Simulation summary

low-density non-crystalline InGaZnO4 (mass density 5.53 g/cm³), O atom (bonded to 2 In and 1 Zn at 1.97 to 2.15 Å), defect-free, quenched sample 1 / r2SCAN with semicore states (remark: such values missed their lab check; a learned potential made the glass) / ¹⁷O C_Q: 5.75 MHz